DFT results

We ran r²SCAN + transition-state theory with a kT/h prefactor on a near-interface Ge dangling bond with three O back-bonds at GeO2/Ge(001) (3.7 Å into the amorphous GeO2 from interface 2, total charge 0, reaction: Ge-H + H2O → Ge-OH + H2) (remark: one path at one site in one model; the products have a lower arrangement; not checked against measurements) and found that its log10 of the ZPE-corrected reverse rate constant in s⁻¹ at 125 °C is -7.5 and its log10 of the ZPE-corrected reverse rate constant in s⁻¹ at 400 °C is 1.0.

When a threefold-coordinated C atom (Si_3≡C•) near the interface of SiO2 on polar 4H-SiC faces (0.8 Å into the 4H-SiC from interface 2, the C face, (000-1), of 4H-SiC against SiO2, total charge 0, reaction: C• + H2O → C-OH + H) is calculated with r²SCAN + transition-state theory with a kT/h prefactor (remark: one path at one site in one model; the released atom ends up bonded, not free; an end point may not be fully relaxed; not checked against measurements), the log10 of the ZPE-corrected reverse rate constant in s⁻¹ at 125 °C is 5.0 and the log10 of the ZPE-corrected reverse rate constant in s⁻¹ at 400 °C is 8.5.

When host O atom near the interface of a-SiO2 on a-InGaZnO4 (3.3 Å into the amorphous InGaZnO4 from interface 1, total charge +1, reaction: O-H → H on another O, sought towards the channel's middle) is calculated with HSE06 + transition-state theory with a kT/h prefactor (remark: one path at one site in one model; may include a change elsewhere in the stack; the products have a lower arrangement; not checked against measurements), the log10 of the ZPE-corrected reverse rate constant in s⁻¹ at 125 °C is 8.9 and the log10 of the ZPE-corrected reverse rate constant in s⁻¹ at 400 °C is 10.8.

We ran HSE06 + transition-state theory with a kT/h prefactor on an N vacancy near the interface of a Si3N4 layer on the polar faces of GaN (3.9 Å into the GaN from interface 1, the Ga face, (0001), of GaN against Si3N4, total charge +2, reaction: H in the N vacancy → the vacancy + H on a nearby anion) (remark: one path at one site in one model; a higher saddle may be missing; the products have a lower arrangement; not checked against measurements) and found that its log10 of the ZPE-corrected reverse rate constant in s⁻¹ at 125 °C is 1.1 and its log10 of the ZPE-corrected reverse rate constant in s⁻¹ at 400 °C is 6.2.

We ran HSE06 + transition-state theory with a kT/h prefactor on an As dangling bond (backed by one As, one Ga and one In) near the interface of Al2O3 on As-terminated In0.5Ga0.5As(001) (1.4 Å into the In0.5Ga0.5As from interface 2, the lower As-terminated (001) face of In0.5Ga0.5As against Al2O3, total charge 0, reaction: As• + NH3 → As-NH2 + H) (remark: one path at one site in one model; the bonds that change differ from those named; the released atom ends up bonded, not free; the products have a lower arrangement; not checked against measurements) and found that its log10 of the ZPE-corrected reverse rate constant in s⁻¹ at 125 °C is 7.3 and its log10 of the ZPE-corrected reverse rate constant in s⁻¹ at 400 °C is 9.8.

When an interfacial Ge dangling bond (Si₂Ge back-bonds) at SiO2 on unstrained Si0.5Ge0.5(001) (0.5 Å into the Si0.5Ge0.5 from interface 2, total charge 0, reaction: Ge• + H2 → Ge-H + H) is calculated with RPBE + transition-state theory with a kT/h prefactor (remark: one path at one site in one model; the released atom ends up bonded, not free; the same calculation in HSE06 missed its lab check), the log10 of the ZPE-corrected reverse rate constant in s⁻¹ at 125 °C is 4.6 and the log10 of the ZPE-corrected reverse rate constant in s⁻¹ at 400 °C is 8.3.

We ran RPBE + transition-state theory with a kT/h prefactor on oxygen vacancy near the a-HfO2/a-In2O3 interface (2.4 Å into the amorphous In2O3 from interface 1, total charge 0, reaction: the O vacancy + H2 → 2 H on its cations) (remark: one path at one site in one model; a route with other bond changes is lower; may include a change elsewhere in the stack; not checked against measurements) and found that its log10 of the ZPE-corrected reverse rate constant in s⁻¹ at 125 °C is -1.7 and its log10 of the ZPE-corrected reverse rate constant in s⁻¹ at 400 °C is 4.5.

We ran r²SCAN + transition-state theory with a kT/h prefactor on an unsaturated bond on a Si atom bonded to three other Si atoms, close to the interface of Al2O3 on Si(001) (0.9 Å into the Si from interface 1, the upper (001) face of Si against Al2O3, total charge 0, reaction: Si• + HF → Si-F + H) (remark: one path at one site in one model; the released atom ends up bonded, not free; more than one step, with one saddle converged; not checked against measurements) and found that its log10 of the ZPE-corrected reverse rate constant in s⁻¹ at 125 °C is 8.4 and its log10 of the ZPE-corrected reverse rate constant in s⁻¹ at 400 °C is 10.5.

When regular Si-Si bonding site near the interface of Si(001) with Si4O5N2 (0.1 Å into the amorphous Si4O5N2 from interface 2, total charge 0, reaction: Si-Si + HF → Si-F + H-Si) is calculated with HISS + transition-state theory with a kT/h prefactor (remark: one path at one site in one model; not checked against measurements), the log10 of the ZPE-corrected reverse rate constant in s⁻¹ at 125 °C is -2.2 and the log10 of the ZPE-corrected reverse rate constant in s⁻¹ at 400 °C is 4.2.

We ran r²SCAN + transition-state theory with a kT/h prefactor on host O atom near the interface of a-HfO2 on a-In3GaZn2O8 (4.0 Å into the amorphous In3GaZn2O8 from interface 1, total charge +1, reaction: O-H → H on another O, sought towards the channel's middle) (remark: one path at one site in one model; the products have a lower arrangement; not checked against measurements) and found that its log10 of the ZPE-corrected reverse rate constant in s⁻¹ at 125 °C is 8.3 and its log10 of the ZPE-corrected reverse rate constant in s⁻¹ at 400 °C is 10.4.

When O vacancy in the vicinity of the a-SiO2/a-HfO2 interface (model no. 2) (1.2 Å into the amorphous SiO2 from interface 1, total charge 0, reaction: Si-Si + a free H atom → Si• + H-Si, or a bridge of H) is calculated with HISS + transition-state theory with a kT/h prefactor (remark: one path at one site in one model; not checked against measurements), the log10 of the ZPE-corrected reverse rate constant in s⁻¹ at 125 °C is 6.8 and the log10 of the ZPE-corrected reverse rate constant in s⁻¹ at 400 °C is 9.5.

When a threefold-coordinated Si atom bonded to two O and one Si near the interface of SiO2 on Si0.75Ge0.25(110) strained to the in-plane lattice constant of Si (1.4 Å into the amorphous SiO2 from interface 1, total charge 0, reaction: Si• + H2O → Si-OH + H) is calculated with HISS + transition-state theory with a kT/h prefactor (remark: one path at one site in one model; the released atom ends up bonded, not free; an end point may not be fully relaxed; more than one step, with one saddle converged; not checked against measurements), the log10 of the ZPE-corrected reverse rate constant in s⁻¹ at 125 °C is -1.2 and the log10 of the ZPE-corrected reverse rate constant in s⁻¹ at 400 °C is 4.8.